Simulation summary

r2SCAN+rVV10 shifted to the HSE06 gap gives C14H10O8 (space group C2/c) a refractive index at long wavelengths of 1.89, an electronic permittivity of 3.58, a refractive index at 589 nm of 2.12, a birefringence at long wavelengths of 0.445, a birefringence at 589 nm of 0.696 and an onset of direct absorption at 1 per μm of 2.13 eV.
DFT-r2SCAN gives LaCo$_2$ (space group P6/mmm) a unscreened plasma energy of free electrons of 2.22 eV, a least unscreened plasma energy over polarisations of 1.21 eV, a lowest plasmon of 11.29 eV, a sunlight absorbed by an opaque piece of 43 %, a daylight through a 10 nm film of 15 % and a width of hyperbolic range of 0.00 eV.